Relaxed structures from a DFT study of interstitial Co in Mg3CdTe4 (P-43m)

They can include metastable forms and reference structures, such as a clean host or a free molecule. Learned potentials proposed many of the starting structures, and made any amorphous part.

A periodic cell (Cd6CoMg18Te24, net moment 1 μB), relaxed in HSE06 with forces of up to 0.18 eV/Å left:
49
Lattice="6.4584 -6.4584 6.4584 6.4584 -6.4584 -6.4584 6.4584 12.9167 0" pbc="T T T"
Te 8.154 1.6 -4.89
Te 11.35 4.784 -4.859
Te 8.093 -4.806 -4.812
Te 11.261 -1.62 -4.838
Co 10.411 -3.968 -3.974
Mg 12.957 3.157 -3.269
Mg 9.739 6.425 -3.284
Mg 9.752 -6.621 -3.249
Mg 6.524 -3.129 -3.153
Mg 9.588 -0.078 -3.158
Te 4.866 1.591 -1.788
Te 4.87 -4.865 -1.699
Te 1.698 -1.69 -1.689
Te 11.309 1.58 -1.696
Te 8.155 4.755 -1.706
Te 14.556 4.758 -1.652
Te 11.256 -4.825 -1.607
Te 14.596 -1.651 -1.638
Te 7.938 -1.482 -1.511
Mg 3.301 3.183 -0.178
Mg 9.581 -3.126 -0.088
Mg 9.75 3.185 -0.051
Cd 6.577 6.395 -0.071
Mg 9.72 9.605 -0.056
Cd 6.517 12.825 -0.07
Cd 12.998 -6.516 -0.027
Mg 16.212 -3.265 -0.047
Cd 12.935 -0.017 -0.032
Mg 16.186 3.177 -0.044
Cd 12.939 6.431 -0.038
Cd 5.544 0.901 0.9
Te 11.33 -8.138 1.562
Te 8.137 -4.866 1.565
Te 4.846 -1.777 1.605
Te 11.312 -1.673 1.569
Te 8.209 1.629 1.631
Te 14.591 1.597 1.599
Te 11.331 4.779 1.599
Te 8.144 8.016 1.611
Mg 9.72 -6.513 3.138
Mg 12.963 -3.262 3.133
Mg 6.517 -3.305 3.18
Mg 9.752 -0.05 3.187
Mg 6.562 3.189 3.207
Mg 12.95 3.175 3.196
Mg 9.753 6.398 3.213
Te 4.892 -4.878 4.807
Te 8.112 -1.659 4.752
Te 11.348 1.563 4.812

A periodic cell (Cd6CoMg18Te24, charge -1, net moment 2 μB), relaxed in HSE06:
49
Lattice="6.4584 -6.4584 6.4584 6.4584 -6.4584 -6.4584 6.4584 12.9167 0" pbc="T T T"
Te 11.331 4.776 -4.863
Te 8.006 -4.758 -4.758
Te 11.199 -1.551 -4.775
Co 10.401 -3.965 -3.982
Mg 9.872 -6.545 -3.364
Mg 12.979 3.187 -3.27
Mg 9.711 6.41 -3.285
Mg 6.468 -3.101 -3.123
Mg 9.559 -0.017 -3.125
Te 4.906 1.552 -1.877
Te 8.162 -8.103 -1.725
Te 1.711 -1.679 -1.668
Te 14.554 -1.707 -1.704
Te 11.331 1.622 -1.694
Te 8.138 4.74 -1.689
Te 11.291 8.034 -1.697
Te 11.232 -4.789 -1.527
Te 7.929 -1.472 -1.498
Cd 6.516 -6.484 -0.085
Cd 12.99 -6.522 -0.058
Mg 16.201 -3.257 -0.077
Cd 12.949 -0.034 -0.078
Mg 3.396 3.065 -0.121
Mg 16.17 3.188 -0.075
Mg 9.568 -3.101 -0.044
Cd 0.084 -0.066 -0.02
Mg 9.778 3.197 -0.02
Cd 6.532 6.348 -0.024
Mg 9.715 9.581 -0.021
Cd 5.465 0.982 0.967
Te 11.308 -8.145 1.54
Te 14.613 -4.846 1.541
Te 8.104 -4.861 1.57
Te 4.9 -1.857 1.577
Te 11.322 -1.629 1.571
Te 8.291 1.581 1.601
Te 14.584 1.596 1.578
Te 11.372 4.807 1.597
Te 8.126 7.991 1.624
Mg 9.716 -6.501 3.104
Mg 12.951 -3.262 3.093
Mg 6.507 3.069 3.104
Mg 6.511 -3.315 3.224
Mg 9.76 -0.048 3.226
Mg 12.967 3.185 3.204
Mg 9.744 6.379 3.219
Te 8.166 -1.714 4.803
Te 11.376 1.572 4.826
Te 11.336 8.007 4.827

A periodic cell (Cd6CoMg18Te24, charge +3, net moment 4 μB), relaxed in HSE06:
49
Lattice="6.4584 -6.4584 6.4584 6.4584 -6.4584 -6.4584 6.4584 12.9167 0" pbc="T T T"
Te 8.146 -4.749 -4.764
Te 11.215 -1.684 -4.765
Te 11.263 4.856 -4.747
Mg 9.684 -6.605 -3.228
Mg 6.281 -3.219 -3.231
Co 9.678 -3.218 -3.221
Mg 9.677 0.172 -3.23
Mg 12.903 3.247 -3.2
Mg 9.626 6.481 -3.201
Te 11.228 -4.753 -1.694
Te 8.129 -1.678 -1.699
Te 4.829 1.614 -1.68
Te 11.265 -11.219 -1.601
Te 1.646 -1.643 -1.598
Te 14.57 -1.598 -1.603
Te 11.292 1.655 -1.61
Te 8.084 4.789 -1.6
Te 14.519 4.834 -1.612
Te 11.24 8.083 -1.602
Mg 3.223 3.241 -0.155
Cd 6.633 6.65 -0.154
Mg 16.157 -3.175 0.037
Cd 12.932 0.033 0.001
Mg 16.069 3.221 0.023
Mg 9.738 3.265 0.024
Cd 12.876 6.448 0.003
Mg 9.65 9.659 0.034
Cd 13.047 -6.598 0.158
Mg 9.678 -3.217 0.156
Cd 6.313 0.155 0.154
Te 11.201 -8.059 1.617
Te 8.054 -4.841 1.637
Te 14.512 -4.756 1.621
Te 4.84 -1.679 1.619
Te 11.3 -1.592 1.639
Te 8.152 1.623 1.617
Te 14.511 1.646 1.671
Te 11.29 4.843 1.673
Te 8.08 8.094 1.708
Mg 9.622 -6.451 3.241
Mg 6.464 -3.249 3.233
Mg 12.89 -3.185 3.236
Mg 9.728 0.017 3.242
Mg 6.617 3.241 3.227
Mg 12.897 3.242 3.26
Mg 9.717 6.472 3.254
Te 8.069 -1.595 4.779
Te 11.244 1.664 4.866
Cd 12.708 6.282 6.292

A periodic cell (Cd6CoMg18Te24, charge -3), relaxed in HSE06 with forces of up to 0.14 eV/Å left:
49
Lattice="6.4584 -6.4584 6.4584 6.4584 -6.4584 -6.4584 6.4584 12.9167 0" pbc="T T T"
Cd 6.714 -6.369 -6.285
Te 11.337 4.8 -4.882
Te 8.106 -4.635 -4.585
Te 11.025 -1.677 -4.56
Co 10.591 -4.146 -4.116
Mg 9.973 -6.501 -3.495
Mg 12.999 3.209 -3.301
Mg 9.672 6.374 -3.288
Mg 6.457 -3.034 -3.098
Mg 9.462 0.021 -3.088
Te 4.864 1.605 -1.994
Te 8.214 -8.086 -1.777
Te 14.552 -1.74 -1.752
Te 11.337 1.658 -1.725
Te 8.083 4.747 -1.652
Te 11.265 8.016 -1.734
Te 11.09 -4.652 -1.628
Te 1.707 -1.646 -1.634
Te 7.808 -1.361 -1.392
Cd 12.844 -6.385 -0.255
Mg 9.725 -9.722 -0.089
Cd 6.561 -6.461 -0.148
Mg 16.209 -3.254 -0.088
Mg 9.53 -3.038 -0.053
Cd 12.956 -0.036 -0.144
Mg 3.45 2.979 -0.006
Mg 9.835 3.251 -0.031
Mg 9.658 9.496 -0.031
Cd 6.315 6.126 0.18
Cd 5.558 0.889 0.893
Te 11.319 -8.121 1.496
Te 14.583 -4.848 1.48
Te 8.092 -4.849 1.563
Te 4.869 -2.044 1.585
Te 11.336 -1.582 1.554
Te 8.468 1.607 1.616
Te 14.569 1.604 1.567
Te 11.422 4.857 1.6
Te 8.062 7.919 1.611
Mg 12.963 -3.252 3.032
Mg 6.475 2.967 3.001
Mg 9.714 -6.513 3.058
Mg 12.971 3.197 3.24
Mg 9.749 6.403 3.228
Mg 6.522 -3.348 3.288
Mg 9.808 -0.049 3.293
Te 8.183 -1.72 4.854
Te 11.439 1.556 4.893
Te 11.36 7.955 4.891

A periodic cell (Cd6CoMg18Te24, charge -3), relaxed in HSE06:
49
Lattice="6.4584 -6.4584 6.4584 6.4584 -6.4584 -6.4584 6.4584 12.9167 0" pbc="T T T"
Te 11.328 4.76 -4.884
Te 8.008 -4.728 -4.72
Te 11.108 -1.583 -4.622
Co 10.464 -4.042 -3.988
Mg 9.896 -6.467 -3.423
Mg 12.994 3.2 -3.285
Mg 9.714 6.387 -3.309
Mg 6.491 -3.082 -3.111
Mg 9.493 -0.017 -3.061
Te 4.873 1.608 -1.909
Te 8.195 -8.097 -1.751
Te 1.738 -1.672 -1.681
Te 14.547 -1.732 -1.74
Te 11.341 1.639 -1.7
Te 8.168 4.715 -1.741
Te 11.279 8.04 -1.72
Te 11.211 -4.757 -1.534
Te 7.823 -1.412 -1.395
Cd 6.544 -6.465 -0.133
Cd 12.957 -6.519 -0.114
Mg 16.186 -3.265 -0.085
Mg 9.564 -3.08 -0.086
Cd 12.956 -0.049 -0.125
Mg 16.175 3.178 -0.084
Cd 0.147 -0.036 0.038
Mg 3.423 3.046 0.026
Mg 9.803 3.224 -0.032
Cd 6.425 6.219 0.025
Mg 9.71 9.56 -0.011
Cd 5.505 0.948 0.947
Te 14.608 -4.856 1.544
Te 11.294 -8.173 1.557
Te 8.106 -4.844 1.559
Te 4.893 -1.915 1.609
Te 11.32 -1.611 1.553
Te 8.358 1.609 1.61
Te 14.573 1.59 1.565
Te 11.394 4.845 1.583
Te 8.104 7.996 1.612
Mg 9.731 -6.489 3.084
Mg 12.961 -3.26 3.06
Mg 6.433 3.033 3.052
Mg 12.975 3.213 3.199
Mg 9.725 6.396 3.202
Mg 6.527 -3.33 3.258
Mg 9.789 -0.034 3.254
Te 8.219 -1.75 4.815
Te 11.396 1.626 4.81
Te 11.332 7.977 4.83

A periodic cell (Cd6CoMg18Te24, charge -2, net moment 1 μB), relaxed in HSE06:
49
Lattice="6.4584 -6.4584 6.4584 6.4584 -6.4584 -6.4584 6.4584 12.9167 0" pbc="T T T"
Te 11.32 4.776 -4.871
Te 8.022 -4.742 -4.72
Te 11.158 -1.577 -4.718
Co 10.483 -4.034 -4.001
Mg 9.904 -6.483 -3.434
Mg 12.992 3.204 -3.279
Mg 9.694 6.397 -3.286
Mg 6.48 -3.097 -3.133
Mg 9.54 -0.012 -3.128
Te 4.872 1.587 -1.901
Te 8.195 -8.087 -1.754
Te 1.706 -1.67 -1.656
Te 14.548 -1.726 -1.732
Te 11.336 1.639 -1.709
Te 8.117 4.744 -1.674
Te 11.283 8.026 -1.714
Te 11.195 -4.752 -1.549
Te 7.904 -1.451 -1.479
Cd 6.545 -6.474 -0.116
Cd 12.935 -6.485 -0.128
Mg 16.188 -3.263 -0.083
Mg 9.57 -3.092 -0.051
Cd 12.952 -0.04 -0.111
Mg 16.176 3.197 -0.083
Cd 0.13 -0.018 0.044
Mg 3.404 3.029 -0.004
Mg 9.801 3.215 -0.021
Cd 6.453 6.277 0.044
Mg 9.705 9.557 -0.023
Cd 5.503 0.958 0.956
Te 11.307 -8.14 1.537
Te 14.593 -4.849 1.527
Te 8.1 -4.853 1.571
Te 4.893 -1.921 1.583
Te 11.327 -1.609 1.567
Te 8.366 1.594 1.611
Te 14.578 1.598 1.568
Te 11.393 4.831 1.593
Te 8.105 7.974 1.615
Mg 9.717 -6.496 3.097
Mg 12.943 -3.263 3.08
Mg 6.463 3.033 3.054
Mg 12.969 3.192 3.21
Mg 9.739 6.385 3.218
Mg 6.517 -3.319 3.252
Mg 9.771 -0.053 3.256
Te 8.183 -1.727 4.838
Te 11.396 1.574 4.843
Te 11.335 7.988 4.841

A periodic cell (Cd6CoMg18Te24, charge +4, net moment 3 μB), relaxed in HSE06:
49
Lattice="6.4584 -6.4584 6.4584 6.4584 -6.4584 -6.4584 6.4584 12.9167 0" pbc="T T T"
Te 11.268 4.849 -4.75
Te 8.394 -4.485 -4.7
Te 10.951 -1.947 -4.7
Mg 9.698 -6.578 -3.175
Mg 6.277 -3.201 -3.188
Mg 9.648 0.147 -3.178
Mg 12.904 3.241 -3.211
Mg 9.653 6.501 -3.224
Co 9.672 -3.217 -2.853
Te 4.892 1.553 -1.776
Te 11.24 -11.225 -1.63
Te 1.669 -1.668 -1.614
Te 8.087 -1.653 -1.55
Te 14.556 -1.604 -1.603
Te 11.297 1.635 -1.623
Te 8.116 4.788 -1.637
Te 14.512 4.845 -1.623
Te 11.255 8.085 -1.602
Te 11.259 -4.776 -1.547
Mg 3.219 3.239 -0.481
Cd 6.794 6.802 -0.331
Mg 16.149 -3.166 0.044
Cd 12.948 0.044 -0.002
Mg 16.048 3.202 0
Mg 9.763 3.28 0.001
Cd 12.867 6.436 0
Mg 9.665 9.651 0.042
Cd 13.091 -6.654 0.208
Cd 6.268 0.211 0.215
Mg 9.674 -3.211 0.292
Te 11.215 -8.105 1.6
Te 14.539 -4.788 1.626
Te 4.804 -1.642 1.632
Te 8.135 1.679 1.605
Te 8.027 -4.87 1.66
Te 11.324 -1.557 1.662
Te 14.519 1.644 1.663
Te 11.289 4.841 1.664
Te 8.087 8.097 1.708
Mg 9.626 -6.496 3.202
Mg 6.413 -3.261 3.202
Mg 12.932 -3.174 3.204
Mg 9.728 0.072 3.204
Mg 12.902 3.241 3.224
Mg 9.699 6.443 3.237
Mg 6.61 3.227 3.272
Te 8.007 -1.533 4.675
Te 11.231 1.689 4.855
Cd 12.569 6.133 6.125

A periodic cell (Cd6CoMg18Te24, charge +4, net moment 3 μB), relaxed in HSE06:
49
Lattice="6.4584 -6.4584 6.4584 6.4584 -6.4584 -6.4584 6.4584 12.9167 0" pbc="T T T"
Te 8.088 1.647 -4.829
Te 11.268 4.835 -4.77
Te 8.326 -4.557 -4.716
Te 11.02 -1.875 -4.716
Mg 9.741 -6.519 -3.155
Mg 6.34 -3.171 -3.159
Mg 9.609 0.092 -3.157
Mg 12.904 3.244 -3.216
Mg 9.668 6.471 -3.228
Co 9.674 -3.217 -2.919
Te 4.881 1.567 -1.743
Te 11.242 -11.225 -1.633
Te 1.67 -1.667 -1.621
Te 14.562 -1.601 -1.609
Te 11.294 1.636 -1.635
Te 8.109 4.788 -1.639
Te 14.519 4.846 -1.636
Te 11.246 8.078 -1.61
Te 11.271 -4.786 -1.516
Te 8.077 -1.643 -1.521
Mg 3.217 3.241 -0.394
Cd 6.765 6.773 -0.314
Cd 6.456 -6.449 -0.028
Mg 16.126 -3.181 0.044
Cd 12.901 0.008 -0.03
Mg 16.063 3.223 -0.014
Mg 9.747 3.259 -0.017
Mg 9.686 9.664 0.042
Cd 13.041 -6.619 0.174
Mg 9.675 -3.213 0.231
Cd 6.319 0.178 0.177
Te 11.228 -8.13 1.617
Te 4.801 -1.62 1.634
Te 8.124 1.7 1.622
Te 8.029 -4.87 1.694
Te 11.322 -1.56 1.696
Te 14.527 1.638 1.66
Te 11.277 4.85 1.659
Te 8.084 8.111 1.689
Mg 9.663 -6.492 3.202
Mg 6.41 -3.231 3.2
Mg 12.934 -3.208 3.2
Mg 9.695 0.067 3.204
Mg 12.907 3.244 3.222
Mg 9.677 6.466 3.235
Mg 6.547 3.196 3.3
Te 8.015 -1.545 4.705
Te 11.229 1.696 4.843
Cd 12.596 6.165 6.144

A periodic cell (Cd6CoMg18Te24, charge -1), relaxed in HSE06:
49
Lattice="6.4584 -6.4584 6.4584 6.4584 -6.4584 -6.4584 6.4584 12.9167 0" pbc="T T T"
Te 11.336 4.774 -4.871
Te 8.068 -4.803 -4.791
Te 11.244 -1.616 -4.802
Co 10.402 -3.925 -3.927
Mg 9.795 -6.514 -3.336
Mg 12.978 3.181 -3.272
Mg 9.729 6.415 -3.288
Mg 6.52 -3.144 -3.167
Mg 9.598 -0.064 -3.17
Te 4.882 1.574 -1.785
Te 8.147 -8.116 -1.7
Te 1.704 -1.687 -1.685
Te 14.569 -1.692 -1.683
Te 11.327 1.601 -1.702
Te 8.148 4.747 -1.702
Te 11.312 8.044 -1.7
Te 11.245 -4.804 -1.605
Te 7.965 -1.508 -1.535
Mg 9.727 -9.725 -0.063
Cd 6.512 -6.485 -0.065
Cd 12.97 -6.514 -0.078
Mg 16.191 -3.272 -0.062
Mg 9.598 -3.139 -0.079
Cd 12.942 -0.039 -0.062
Mg 3.331 3.107 -0.058
Cd 0.086 -0.065 -0.04
Mg 9.76 3.182 -0.039
Cd 6.529 6.348 -0.042
Mg 9.732 9.609 -0.034
Cd 5.447 1.024 1.028
Te 11.323 -8.138 1.561
Te 8.124 -4.859 1.576
Te 14.597 -4.867 1.555
Te 4.874 -1.789 1.59
Te 11.321 -1.66 1.575
Te 8.256 1.592 1.604
Te 14.589 1.594 1.58
Te 11.351 4.796 1.59
Te 8.13 8.006 1.6
Mg 9.736 -6.492 3.141
Mg 12.945 -3.283 3.135
Mg 6.507 3.118 3.133
Mg 6.508 -3.288 3.2
Mg 9.745 -0.057 3.207
Mg 12.958 3.18 3.193
Mg 9.735 6.39 3.208
Te 8.154 -1.703 4.798
Te 11.359 1.567 4.812
Te 11.339 8.021 4.807

A periodic cell (Cd6CoMg18Te24, charge -1, net moment 2 μB), relaxed in HSE06 with forces of up to 0.12 eV/Å left:
49
Lattice="6.4584 -6.4584 6.4584 6.4584 -6.4584 -6.4584 6.4584 12.9167 0" pbc="T T T"
Te 11.331 4.77 -4.865
Te 8.005 -4.779 -4.78
Te 11.214 -1.546 -4.782
Co 10.41 -3.936 -3.946
Mg 9.841 -6.526 -3.35
Mg 12.982 3.185 -3.268
Mg 9.725 6.416 -3.288
Mg 6.476 -3.127 -3.142
Mg 9.578 -0.016 -3.14
Te 4.898 1.558 -1.855
Te 8.155 -8.101 -1.711
Te 1.704 -1.691 -1.687
Te 14.556 -1.699 -1.696
Te 11.339 1.614 -1.692
Te 8.15 4.744 -1.703
Te 11.302 8.031 -1.691
Te 11.237 -4.791 -1.519
Te 7.965 -1.51 -1.531
Cd 6.51 -6.488 -0.065
Mg 16.191 -3.265 -0.07
Cd 12.946 -0.036 -0.062
Mg 3.373 3.071 -0.1
Mg 16.174 3.191 -0.069
Cd 6.545 6.372 -0.056
Cd 6.518 12.833 -0.054
Cd 12.989 -6.533 -0.047
Mg 9.582 -3.121 -0.032
Mg 9.772 3.188 -0.033
Mg 9.727 9.598 -0.031
Cd 5.467 0.998 0.987
Te 14.604 -4.85 1.547
Te 11.306 -8.146 1.551
Te 8.105 -4.864 1.579
Te 4.885 -1.837 1.584
Te 11.328 -1.639 1.578
Te 8.294 1.583 1.597
Te 14.589 1.595 1.579
Te 11.355 4.8 1.596
Te 8.129 8.003 1.612
Mg 9.724 -6.494 3.121
Mg 12.947 -3.273 3.114
Mg 6.518 3.079 3.116
Mg 6.509 -3.299 3.208
Mg 9.753 -0.055 3.212
Mg 12.958 3.179 3.191
Mg 9.738 6.386 3.211
Te 8.165 -1.712 4.805
Te 11.36 1.572 4.816
Te 11.333 8.021 4.813

A periodic cell (Cd6CoMg18Te24, net moment 3 μB), relaxed in HSE06:
49
Lattice="6.4584 -6.4584 6.4584 6.4584 -6.4584 -6.4584 6.4584 12.9167 0" pbc="T T T"
Te 8.039 -4.859 -4.867
Te 8.086 1.622 -4.809
Te 11.263 4.795 -4.839
Mg 9.691 6.451 -3.253
Mg 9.661 -6.438 -3.226
Mg 6.424 -3.26 -3.246
Co 9.687 -3.245 -3.23
Mg 12.879 -3.234 -3.232
Mg 9.701 0.007 -3.241
Mg 12.902 3.22 -3.24
Te 4.794 1.64 -1.655
Te 8.115 4.788 -1.682
Te 11.299 -4.862 -1.59
Te 14.531 -1.651 -1.647
Te 8.078 -1.646 -1.639
Te 11.28 1.625 -1.63
Te 14.534 4.821 -1.646
Te 11.269 8.079 -1.631
Cd 6.519 6.494 -0.101
Cd 12.982 -6.554 0.034
Mg 9.684 -3.25 0.021
Mg 16.12 -3.245 -0.006
Cd 6.407 0.028 0.03
Cd 12.923 -0.012 -0.016
Mg 3.225 3.212 0.011
Mg 9.678 3.218 0
Mg 16.123 3.221 -0.012
Cd 12.896 6.434 -0.014
Mg 9.687 9.685 0.007
Te 11.257 -8.115 1.638
Te 8.063 -4.835 1.618
Te 11.272 -1.631 1.618
Te 14.542 1.619 1.621
Te 8.073 1.651 1.645
Te 11.266 4.818 1.627
Te 4.841 4.852 1.592
Te 8.085 8.099 1.625
Te 4.789 -1.629 1.661
Mg 9.669 -6.457 3.21
Mg 6.434 -3.238 3.218
Mg 12.892 -3.236 3.214
Mg 9.674 0.002 3.21
Mg 12.9 3.212 3.203
Mg 9.662 6.449 3.214
Te 8.116 -1.677 4.792
Te 11.253 1.643 4.797
Te 14.569 4.779 4.778
Te 11.248 8.095 4.797
Cd 12.864 6.371 6.358

A periodic cell (Cd6CoMg18Te24, charge +3, net moment 4 μB), relaxed in DD-RSH-CAM:
49
Lattice="6.4584 -6.4584 6.4584 6.4584 -6.4584 -6.4584 6.4584 12.9167 0" pbc="T T T"
Te 8.096 -4.796 -4.801
Te 11.259 -1.639 -4.799
Te 11.255 4.833 -4.768
Mg 9.679 -6.562 -3.229
Mg 6.315 -3.237 -3.223
Co 9.678 -3.22 -3.227
Mg 9.682 0.132 -3.226
Mg 12.905 3.25 -3.215
Mg 9.643 6.446 -3.209
Te 11.269 -4.792 -1.653
Te 8.09 -1.644 -1.655
Te 4.82 1.627 -1.663
Te 11.267 -11.232 -1.609
Te 1.643 -1.642 -1.607
Te 14.588 -1.596 -1.604
Te 11.29 1.669 -1.612
Te 8.078 4.8 -1.611
Te 14.525 4.825 -1.615
Te 11.215 8.076 -1.607
Mg 3.22 3.239 -0.109
Cd 6.589 6.601 -0.106
Cd 6.453 -6.443 -0.021
Mg 16.145 -3.19 0.035
Cd 12.9 0.003 -0.025
Mg 16.089 3.224 0.001
Mg 9.718 3.264 0
Mg 9.662 9.674 0.032
Cd 13.007 -6.571 0.118
Mg 9.68 -3.218 0.107
Cd 6.353 0.129 0.114
Te 11.213 -8.083 1.634
Te 14.519 -4.78 1.63
Te 4.834 -1.656 1.628
Te 8.142 1.648 1.632
Te 8.062 -4.832 1.669
Te 11.292 -1.6 1.673
Te 14.529 1.65 1.678
Te 11.269 4.847 1.676
Te 8.088 8.117 1.691
Mg 9.652 -6.454 3.244
Mg 6.448 -3.231 3.238
Mg 12.902 -3.209 3.24
Mg 9.704 0.023 3.245
Mg 6.582 3.257 3.236
Mg 12.903 3.247 3.256
Mg 9.693 6.495 3.252
Te 8.077 -1.607 4.792
Te 11.25 1.672 4.854
Cd 12.76 6.334 6.345

A periodic cell (Cd6CoMg18Te24, charge +2, net moment 3 μB), relaxed in DD-RSH-CAM with forces of up to 0.12 eV/Å left:
49
Lattice="6.4584 -6.4584 6.4584 6.4584 -6.4584 -6.4584 6.4584 12.9167 0" pbc="T T T"
Te 8.093 -4.795 -4.81
Te 11.261 -1.636 -4.809
Te 11.257 4.845 -4.753
Mg 9.678 -6.57 -3.228
Mg 6.301 -3.226 -3.227
Co 9.68 -3.218 -3.231
Mg 9.673 0.138 -3.228
Mg 12.9 3.243 -3.199
Mg 9.633 6.48 -3.203
Te 11.272 -4.799 -1.653
Te 8.082 -1.637 -1.656
Te 4.821 1.629 -1.67
Te 11.264 -11.227 -1.607
Te 1.646 -1.641 -1.607
Te 14.569 -1.604 -1.61
Te 11.277 1.656 -1.613
Te 8.088 4.795 -1.612
Te 14.531 4.827 -1.617
Te 11.239 8.086 -1.61
Mg 3.221 3.241 -0.115
Cd 6.605 6.615 -0.116
Mg 16.157 -3.173 0.025
Cd 12.923 0.027 0.008
Mg 16.082 3.223 0.023
Mg 9.724 3.261 0.023
Cd 12.885 6.452 0.007
Mg 9.654 9.658 0.026
Cd 13.024 -6.564 0.128
Mg 9.676 -3.218 0.119
Cd 6.338 0.122 0.124
Te 11.214 -8.066 1.627
Te 8.065 -4.827 1.641
Te 14.527 -4.758 1.628
Te 4.825 -1.672 1.629
Te 11.284 -1.607 1.643
Te 8.135 1.633 1.628
Te 14.521 1.65 1.67
Te 11.282 4.837 1.672
Te 8.091 8.103 1.708
Mg 9.634 -6.447 3.238
Mg 6.456 -3.244 3.235
Mg 12.894 -3.189 3.234
Mg 9.719 0.019 3.239
Mg 6.591 3.25 3.232
Mg 12.902 3.244 3.254
Mg 9.713 6.468 3.259
Te 8.08 -1.607 4.785
Te 11.25 1.665 4.856
Cd 12.753 6.324 6.341

A periodic cell (Cd6CoMg18Te24, charge +1, net moment 2 μB), relaxed in DD-RSH-CAM:
49
Lattice="6.4584 -6.4584 6.4584 6.4584 -6.4584 -6.4584 6.4584 12.9167 0" pbc="T T T"
Te 8.072 -4.831 -4.847
Te 11.273 -1.639 -4.847
Te 11.263 4.817 -4.805
Mg 9.675 -6.501 -3.25
Mg 6.372 -3.253 -3.256
Mg 9.682 0.051 -3.259
Co 9.679 -3.233 -3.209
Mg 12.902 3.218 -3.23
Mg 9.657 6.457 -3.235
Te 8.079 -1.652 -1.66
Te 4.81 1.622 -1.674
Te 14.544 4.811 -1.655
Te 11.28 -4.839 -1.638
Te 14.551 -1.649 -1.649
Te 11.27 1.627 -1.643
Te 17.723 1.643 -1.64
Te 8.092 4.784 -1.649
Te 11.253 8.076 -1.638
Te 8.098 11.254 -1.644
Mg 3.222 3.215 -0.055
Cd 6.534 6.509 -0.078
Cd 12.984 -6.546 0.036
Mg 16.145 -3.218 -0.006
Cd 6.384 0.044 0.036
Cd 12.922 -0.006 -0.023
Mg 9.696 3.22 -0.003
Mg 16.11 3.214 -0.01
Cd 12.895 6.428 -0.02
Mg 9.664 9.655 0.001
Mg 9.682 -3.249 0.054
Te 11.243 -8.093 1.613
Te 8.065 -4.843 1.621
Te 14.532 -4.808 1.613
Te 4.808 -1.663 1.62
Te 11.277 -1.631 1.619
Te 8.097 1.619 1.617
Te 14.534 1.628 1.632
Te 11.274 4.806 1.636
Te 8.088 8.077 1.659
Mg 9.653 -6.467 3.213
Mg 6.444 -3.251 3.212
Mg 12.895 -3.225 3.208
Mg 9.697 -0.001 3.213
Mg 6.49 3.22 3.21
Mg 12.903 3.214 3.224
Mg 9.695 6.438 3.229
Te 8.096 -1.652 4.777
Te 11.262 1.63 4.826
Cd 12.837 6.371 6.38

A periodic cell (Cd6CoMg18Te24, net moment 1 μB), relaxed in DD-RSH-CAM with forces of up to 0.13 eV/Å left:
49
Lattice="6.4584 -6.4584 6.4584 6.4584 -6.4584 -6.4584 6.4584 12.9167 0" pbc="T T T"
Te 11.277 -1.586 -4.852
Te 8.159 1.61 -4.872
Te 11.339 4.771 -4.855
Te 8.063 -4.825 -4.828
Co 10.412 -3.966 -3.972
Mg 12.956 3.159 -3.268
Mg 9.74 6.421 -3.284
Mg 9.733 -6.622 -3.237
Mg 6.512 -3.157 -3.163
Mg 9.611 -0.063 -3.167
Te 4.846 1.614 -1.8
Te 1.702 -1.695 -1.695
Te 11.308 1.593 -1.692
Te 8.159 4.754 -1.711
Te 11.315 8.051 -1.695
Te 11.275 -4.839 -1.577
Te 14.605 -1.649 -1.636
Te 14.552 4.748 -1.643
Te 7.979 -1.525 -1.549
Mg 3.285 3.198 -0.178
Mg 9.599 -3.145 -0.071
Mg 9.753 3.195 -0.051
Cd 6.581 6.418 -0.088
Mg 9.718 9.608 -0.054
Cd 13.003 -6.528 0.006
Mg 16.209 -3.269 -0.045
Cd 12.935 -0.014 -0.031
Mg 16.184 3.172 -0.039
Cd 12.935 6.433 -0.035
Cd 5.612 0.838 0.837
Te 11.317 -8.151 1.581
Te 8.131 -4.86 1.577
Te 4.828 -1.786 1.626
Te 11.306 -1.666 1.579
Te 8.223 1.648 1.642
Te 14.597 1.595 1.604
Te 11.326 4.779 1.606
Te 8.146 8.028 1.613
Mg 9.716 -6.509 3.138
Mg 12.96 -3.253 3.133
Mg 6.511 -3.305 3.187
Mg 9.753 -0.042 3.19
Mg 6.568 3.202 3.212
Mg 12.956 3.18 3.187
Mg 9.745 6.401 3.206
Te 8.108 -1.651 4.745
Te 4.875 -4.875 4.798
Te 11.344 1.584 4.797
Cd 12.954 6.355 6.375

A periodic cell (Cd6CoMg18Te24, charge -1, net moment 2 μB), relaxed in DD-RSH-CAM:
49
Lattice="6.4584 -6.4584 6.4584 6.4584 -6.4584 -6.4584 6.4584 12.9167 0" pbc="T T T"
Te 8.162 1.62 -4.898
Te 11.318 4.763 -4.859
Te 7.974 -4.783 -4.78
Te 11.221 -1.52 -4.795
Co 10.384 -3.95 -3.961
Mg 9.86 -6.543 -3.356
Mg 12.978 3.189 -3.271
Mg 9.712 6.408 -3.286
Mg 6.46 -3.127 -3.135
Mg 9.582 -0.008 -3.135
Te 4.893 1.566 -1.881
Te 8.162 -8.111 -1.721
Te 1.714 -1.685 -1.675
Te 14.565 -1.706 -1.704
Te 11.328 1.636 -1.691
Te 8.143 4.74 -1.695
Te 11.278 8.036 -1.696
Te 11.259 -4.812 -1.497
Te 7.971 -1.516 -1.537
Cd 6.513 -6.482 -0.086
Mg 16.197 -3.262 -0.076
Cd 12.949 -0.032 -0.081
Mg 3.385 3.075 -0.117
Mg 16.169 3.184 -0.073
Cd 13.005 -6.542 -0.019
Mg 9.589 -3.122 -0.032
Mg 9.775 3.203 -0.018
Cd 6.544 6.378 -0.044
Mg 9.717 9.589 -0.019
Cd 6.514 12.832 -0.038
Cd 5.486 0.965 0.95
Te 11.295 -8.158 1.559
Te 8.101 -4.855 1.579
Te 4.891 -1.856 1.591
Te 11.317 -1.624 1.579
Te 8.296 1.594 1.61
Te 14.59 1.596 1.581
Te 11.368 4.804 1.6
Te 8.132 8.007 1.625
Mg 9.713 -6.497 3.106
Mg 12.947 -3.257 3.095
Mg 6.507 3.08 3.11
Mg 6.508 -3.313 3.228
Mg 9.758 -0.042 3.227
Mg 12.973 3.188 3.195
Mg 9.739 6.38 3.209
Te 8.168 -1.712 4.798
Te 11.372 1.59 4.81
Te 11.321 8.01 4.814
